Computed values

compound	symmetry	case	method	result
Ga2MgTe4	I-4	Cd_Mg defect, 1 in 5	PET-OMat-S (machine-learned potential)	substitution energy 0.74 eV
Sc4Y2O9	Cm	-	HSE06	unit-cell edge length a 13.52 angstrom; unit-cell edge length b 3.279 angstrom; c 8.167 angstrom
BiLa2S(10-10) surface	R-3m	7.6 Å film	PBEsol	work function φ 2.97 eV
Nb2MnTi7Hf2N12	Cm	close pair	r2SCAN+rVV10	DOS near E_F (about ±0.4 eV) 0.388 states/eV per atom; spin polarization around the Fermi energy -1.35 %; total magnetization of the cell 8.537 Bohr magnetons; largest atomic spin magnetic moment 3.963 Bohr magnetons